| crystal | symmetry | system | method | γ_surf [J m-2] |
|---|---|---|---|---|
| Si4TiV | #38 | (0 1 0) slab, 3.5 Å film | DFT-PBEsol | 2.28 |
| InGa2N3 | Cm | (010) surface, 5.0 Å film | MACE-MPA-0+D3(BJ) (machine-learned potential) | 1.79 |